Formula  System  Functional  Remark  Oxygen-17 quadrupolar coupling C_Q [MHz]
amorphous InGaZnO4 with a low mass density of 5.53 g cm⁻³  O atom (bonded to 1 In and 2 Ga at 1.84 to 2.23 Å), defect-free, quenched sample 4  LAK on r²SCAN geometries  such values missed their lab check; a learned potential made the glass; the sign means little, as η is near 1  4.80